Calculated properties

Ga2ZnNi5 [Pmm2] was studied in DFT-r2SCAN, where its average volume per atom equals 11.4 Å^3/atom.

YbBa2F6 [P-3m1] was studied in DFT-PBE, where its average volume per atom equals 17.3 Å^3/atom.

LiH5TeO6 [P1] (NSP calculation) was studied in r2SCAN+rVV10, where its average volume per atom equals 8.7 Å^3/atom.

Within DFT-r2SCAN, RuK2Se2 [Immm] is found to have an average volume per atom of 27.8 Å^3/atom.